A La atom occupying a Zr lattice site (La(Zr)) in monoclinic ZrO₂ in P2₁/c, #14 (charge 0, spin 1/2, about C1 symmetry, nucleus: Zr with 7 O at 2.01 to 2.34 Å, 2.12 Å from the atom with the most spin) was studied in DD-PBE0 on HSE06 geometries (remark: a lower, rearranged state exists), where its ⁹¹Zr nuclear quadrupole coupling constant (NQCC) equals -44.2 MHz and its Voronoi atomic spin population ρ equals -0.014 electrons.